Calculated properties

DFT-r2SCAN gives Mn₅Pd₄ (space group No. 71) (remark: not the ground state; doubtful: it relaxed to a cell whose proportions differ from the given one's by over 8%) a density of states within about 0.2 eV of the Fermi level of 0.473 states/eV per atom, a spin polarisation near the Fermi level of -46.02 %, a shear modulus (Hill average) of 33.75 GPa, a Young's modulus (Hill average) of 92.39 GPa, a largest spin moment on one atom of 4.157 μB and a Poisson's ratio (Hill average) of 0.368.
DFT-r2SCAN predicts that SrMoPO2 (space group P4/mmm) (at 4 GPa) has a density of states within about 0.2 eV of the Fermi level of 0.296 states/eV per atom.
DFT-PBEsol predicts that CaLa2Ag6 (space group P6/mmm) (-2.4% uniaxial strain along [11-20]) has a density of states within about 0.2 eV of the Fermi level of 0.773 states/eV per atom, an energy relative to the unstrained cell of 1.946 meV/atom and a uniaxial stress, positive in tension of -1.172 GPa.
DFT-HSE06 predicts that CoW₄Nb₅ (space group No. 123) ((100) plane strained biaxially by -1.5%) (remark: not the ground state; doubtful) has a density of states within about 0.2 eV of the Fermi level of 0.514 states/eV per atom, an energy relative to the unstrained cell of 10.04 meV/atom and a mean in-plane stress, positive in tension of -6.103 GPa.
DFT-HSE06 predicts that TiZr₂CN₂ (space group No. 156) (+2.4% shear, axes [0001] and [11̄00]) has a density of states within about 0.2 eV of the Fermi level of 0.242 states/eV per atom.
SCAN+rVV10 predicts that Cu₃Ni₃Sc₂ (space group No. 155) has a density of states within about 0.2 eV of the Fermi level of 0.552 states/eV per atom.
DFT-HSE06 predicts that AlB₂NSb₂ (space group No. 156) has a density of states within about 0.2 eV of the Fermi level of 0.032 states/eV per atom, a shear modulus (Hill average) of 80.56 GPa, a Young's modulus (Hill average) of 196.7 GPa, an elastic constant C11 of 244.7 GPa, an elastic constant C12 of 62.20 GPa and an elastic constant C13 of 40.71 GPa.
DFT-r2SCAN gives Gd2BiO2 (space group I4/mmm) (+2% biaxial strain in the (001) plane, other dimensions held) a density of states within about 0.2 eV of the Fermi level of 0.133 states/eV per atom, a spin polarisation near the Fermi level of -3.22 %, a largest spin moment on one atom of 6.921 μB, an energy relative to the unstrained cell of 10.10 meV/atom and a mean in-plane stress, positive in tension of 3.714 GPa.
DFT-r2SCAN predicts that UMn2 (space group Imma) has a density of states within about 0.2 eV of the Fermi level of 1.481 states/eV per atom.
DFT (LDA) predicts that CuAuBiSn2 (space group P3m1) has a density of states within about 0.2 eV of the Fermi level of 0.435 states/eV per atom.
DFT-HSE06 predicts that Pd2Si (space group P-62m) (-2% biaxial strain in the (11-20) plane) has a density of states within about 0.2 eV of the Fermi level of 0.160 states/eV per atom, an energy relative to the unstrained cell of 5.970 meV/atom and a mean in-plane stress, positive in tension of -3.373 GPa.
r²SCAN+rVV10 predicts that MoSnS₂Se₂ (space group No. 164) has a density of states within about 0.2 eV of the Fermi level of 0.220 states/eV per atom.
DFT-r2SCAN predicts that Nb2TiMo (space group P4/mmm) has a density of states within about 0.2 eV of the Fermi level of 1.273 states/eV per atom and a mean Fermi velocity of 3.990 10⁵ m/s.
DFT-PBEsol predicts that AlB2-type TaB2 (space group P6/mmm) has a density of states within about 0.2 eV of the Fermi level of 0.323 states/eV per atom, a mean Fermi velocity of 8.951 10⁵ m/s, an elastic constant C11 of 623.4 GPa, an elastic constant C12 of 154.5 GPa, an elastic constant C33 of 479.5 GPa and an elastic constant C44 of 233.3 GPa.
r²SCAN+SOC gives GaIn₃N₃Sb (space group No. 38) a density of states within about 0.2 eV of the Fermi level of 0.104 states/eV per atom.
DFT (LDA) gives Au₂Pd₂AgNi (space group No. 156) a density of states within about 0.2 eV of the Fermi level of 1.069 states/eV per atom and a largest spin moment on one atom of 0.230 μB.
DFT-PBEsol predicts that Pt2In (space group P63/mmc) (at 5 GPa) has a density of states within about 0.2 eV of the Fermi level of 0.294 states/eV per atom.
DFT-PBEsol predicts that Fe₅Ge (space group No. 164) ((112̄0) plane strained biaxially by -1%) has a density of states within about 0.2 eV of the Fermi level of 0.806 states/eV per atom, a spin polarisation near the Fermi level of -22.71 %, a largest spin moment on one atom of 2.352 μB and a mean in-plane stress, positive in tension of -4.317 GPa.
DFT-r2SCAN predicts that AsTe (space group Fm-3m) (+0.5% uniaxial strain along [001]) has a density of states within about 0.2 eV of the Fermi level of 0.482 states/eV per atom, a mean Fermi velocity of 15.86 10⁵ m/s, an energy relative to the unstrained cell of 0.229 meV/atom and a uniaxial stress, positive in tension of 0.624 GPa.
r²SCAN-L predicts that Pd5Ag (space group C2/m) (+2% biaxial strain in the (001) plane, other dimensions held) has a density of states within about 0.2 eV of the Fermi level of 1.754 states/eV per atom.
DFT-r2SCAN gives RuPd2NiSi4 (space group Pm) (-1% uniaxial strain along [010]) a density of states within about 0.2 eV of the Fermi level of 0.208 states/eV per atom, an energy relative to the unstrained cell of 0.475 meV/atom and a uniaxial stress, positive in tension of -1.301 GPa.
GAM predicts that TaNb3Pt2Si4 (space group Cm) has a density of states within about 0.2 eV of the Fermi level of 0.332 states/eV per atom.
DFT-PBEsol predicts that In₃Ru₇ (space group No. 12) has a density of states within about 0.2 eV of the Fermi level of 1.006 states/eV per atom, a shear modulus (Hill average) of 54.54 GPa, a Young's modulus (Hill average) of 151.2 GPa, a Poisson's ratio (Hill average) of 0.386, a longitudinal speed of sound in a polycrystal of 5.061 km/s and a transverse speed of sound in a polycrystal of 2.179 km/s.
DFT (LDA) predicts that GaY₂Sc₂Sb₅ (space group No. 166) has a density of states within about 0.2 eV of the Fermi level of 0.542 states/eV per atom.
SCAN gives PtSnS₂Te₂ (space group No. 10) ((001) plane strained biaxially by +2.4%, remaining dimensions unchanged) a density of states within about 0.2 eV of the Fermi level of 0.111 states/eV per atom.
BEEF-vdW gives Al₅Cu₂AgNi₂ (space group No. 12) ((010) plane strained biaxially by +2.4%) a density of states within about 0.2 eV of the Fermi level of 0.300 states/eV per atom.
TM predicts that Co2Al3 (space group I4/mmm) has a density of states within about 0.2 eV of the Fermi level of 0.272 states/eV per atom, a spin polarisation near the Fermi level of 63.10 % and a largest spin moment on one atom of 0.632 μB.
DFT-PBEsol predicts that SnCa₂Ba (space group No. 63) has a density of states within about 0.2 eV of the Fermi level of 0.597 states/eV per atom, a shear modulus (Hill average) of 12.68 GPa, a Young's modulus (Hill average) of 32.19 GPa, a Poisson's ratio (Hill average) of 0.269, a longitudinal speed of sound in a polycrystal of 3.315 km/s and a transverse speed of sound in a polycrystal of 1.862 km/s.
DFT (LDA) predicts that Co₂BaAs₂ (space group No. 139) has a density of states within about 0.2 eV of the Fermi level of 0.970 states/eV per atom.
DFT-PBEsol predicts that Zr₃N (space group No. 182) (constrained to the Zr₃O lattice) (remark: doubtful: the average over energy may be far from the value at the Fermi level itself, and can even change the other way) has a density of states within about 0.2 eV of the Fermi level of 0.729 states/eV per atom.
WC predicts that Pb₃PdSr (space group No. 107) (remark: doubtful) has a density of states within about 0.2 eV of the Fermi level of 0.388 states/eV per atom.
vdW-DF2 gives CuNi₅ (space group No. 187) ((0001) plane strained biaxially by +1.5%) a density of states within about 0.2 eV of the Fermi level of 1.754 states/eV per atom, a spin polarisation near the Fermi level of -77.72 % and a largest spin moment on one atom of 0.590 μB.